Within rev-vdW-DF2, Pt2 S3 Se3 Ti1 (P3m1) (-1.6% (0001) biaxial strain) is found to have a ΔE vs. the undeformed cell of 4.923 meV atom⁻¹ and a mean in-plane normal stress in the tension-positive convention of -2.366 GPa.
Within PET-OMat-S (machine-learned potential), Cs2CrClBr5 (I4mm) (+2.4% biaxial strain in the (001) plane, other dimensions held) is found to have a ΔE vs. the undeformed cell of 1.982 meV atom⁻¹ and a mean in-plane normal stress in the tension-positive convention of 0.344 GPa.
Within PET-OMat-S (machine-learned potential), Co2 Ga2 Ge1 (P-3m1) (-1% (0001) biaxial strain) is found to have a ΔE vs. the undeformed cell of 2.525 meV atom⁻¹ and a mean in-plane normal stress in the tension-positive convention of -2.958 GPa.
cubic antiperovskite Ba3SnO (+1.2% (110) biaxial strain) was studied in MACE-MPA-0 (machine-learned potential), where its ΔE vs. the undeformed cell equals 2.320 meV atom⁻¹ and its mean in-plane normal stress in the tension-positive convention equals 0.913 GPa.
Ge5Si10C (P3m1) (-1% biaxial strain in the (0001) plane) was studied in PET-OMAD-S (machine-learned potential), where its ΔE vs. the undeformed cell equals 2.465 meV atom⁻¹ and its mean in-plane normal stress in the tension-positive convention equals -2.022 GPa.
Within optPBE-vdW, CdZnGe2As4 (I-4) (+1.6% uniaxial strain along [001]) is found to have a ΔE vs. the undeformed cell of 0.982 meV atom⁻¹ and a uniaxial stress (+ tensile, − compressive) of 0.785 GPa.
Within r2SCAN, Rh6 Sb1 Ta1 (P4/mmm) (-3.6% [110] uniaxial strain, lateral dimensions fixed) (remark: doubtful) is found to have a ΔE vs. the undeformed cell of 30.72 meV atom⁻¹.
Cu1 Dy2 Ga1 (P4/mmm) (uniaxial strain ∥ [001]: -0.75%) was studied in SevenNet-l3i5 (machine-learned potential) (remark: not the ground state), where its ΔE vs. the undeformed cell equals 0.187 meV atom⁻¹ and its uniaxial stress (+ tensile, − compressive) equals -0.370 GPa.
Within MACE-MPA-0 (machine-learned potential), Cu3 Zr5 (P4/mmm) (+1% (001) biaxial strain) is found to have a ΔE vs. the undeformed cell of 1.128 meV atom⁻¹ and a mean in-plane normal stress in the tension-positive convention of 0.980 GPa.
Within N12, C1 Si5 (R32) (-1% (0001) biaxial strain) is found to have a ΔE vs. the undeformed cell of 2.838 meV atom⁻¹ and a mean in-plane normal stress in the tension-positive convention of -2.852 GPa.
Within HSE06, Fe1 Hf2 Pt1 Sb2 (I-42d) (ε_biax = +2.4% in the (001) plane, all other strains zero) (remark: doubtful: two programs disagree under PBEsol) is found to have a ΔE vs. the undeformed cell of 24.70 meV atom⁻¹.
Within PBEsol, Pb3 S2 Se2 Sn1 (Pmm2) (+1.5% [100] uniaxial strain, lateral dimensions fixed) is found to have a ΔE vs. the undeformed cell of 1.706 meV atom⁻¹ and a uniaxial stress (+ tensile, − compressive) of 1.389 GPa.
vacancy-ordered double perovskite Rb2PtCl6 (Fm-3m) (-0.5% (001) biaxial strain) was studied in CHGNet 0.3.0 (machine-learned potential), where its ΔE vs. the undeformed cell equals 0.065 meV atom⁻¹ and its mean in-plane normal stress in the tension-positive convention equals -0.071 GPa.
Within SevenNet-0 (machine-learned potential), CoPt7 (Fm-3m) (+2% biaxial strain in the (001) plane, other dimensions held) is found to have a ΔE vs. the undeformed cell of 17.78 meV atom⁻¹ and a mean in-plane normal stress in the tension-positive convention of 8.963 GPa.
Within EAM (force field), Co2Ni3Pd3 (P2/m) (+1% uniaxial strain along [010]) is found to have a ΔE vs. the undeformed cell of 0.518 meV atom⁻¹ and a uniaxial stress (+ tensile, − compressive) of 1.284 GPa.
CrB-type MnB (+2% (001) biaxial strain) was studied in r2SCAN (remark: doubtful), where its ΔE vs. the undeformed cell equals 9.438 meV atom⁻¹ and its mean in-plane normal stress in the tension-positive convention equals 8.604 GPa.
Within r2SCAN, 6H-ZnS (P6_3mc) (-2% (10-10) biaxial strain) is found to have a ΔE vs. the undeformed cell of 7.355 meV atom⁻¹ and a mean in-plane normal stress in the tension-positive convention of -2.926 GPa.
Ba1 Cu2 O2 (I4_1/amd) (+1.5% (110) biaxial strain) was studied in PBEsol, where its ΔE vs. the undeformed cell equals 2.003 meV atom⁻¹ and its mean in-plane normal stress in the tension-positive convention equals 1.553 GPa.
Within MACE-MPA-0 (machine-learned potential), TiAl3-type VPt3 (ε_biax = +1.5% in the (100) plane, all other strains zero) is found to have a ΔE vs. the undeformed cell of 11.32 meV atom⁻¹ and a mean in-plane normal stress in the tension-positive convention of 7.693 GPa.
Within PBEsol, Pt1 Si1 Zr1 (Pnma) (uniaxial strain ∥ [100]: +2.4%) is found to have a ΔE vs. the undeformed cell of 6.433 meV atom⁻¹ and a uniaxial stress (+ tensile, − compressive) of 5.282 GPa.
Within PET-OMAD-S (machine-learned potential), MAX-phase Nb2GaC (uniaxial strain ∥ [0001]: +0.5%) is found to have a ΔE vs. the undeformed cell of 0.192 meV atom⁻¹ and a uniaxial stress (+ tensile, − compressive) of 0.907 GPa.
Ba1 Ni1 O2 (Cmcm) (ε_biax = +2.4% in the (100) plane, all other strains zero) was studied in MACE-MPA-0 (machine-learned potential), where its ΔE vs. the undeformed cell equals 10.15 meV atom⁻¹ and its mean in-plane normal stress in the tension-positive convention equals 3.686 GPa.
Pd1 Se2 (P2_1/c) (ε_biax = -3% in the (010) plane, all other strains zero) was studied in rVV10, where its ΔE vs. the undeformed cell equals 15.94 meV atom⁻¹ and its mean in-plane normal stress in the tension-positive convention equals -3.980 GPa.
Within SevenNet-0 (machine-learned potential), Cr1 Mn1 Pt6 (P4/mmm) (-2% (110) biaxial strain) is found to have a ΔE vs. the undeformed cell of 7.729 meV atom⁻¹ and a mean in-plane normal stress in the tension-positive convention of -3.812 GPa.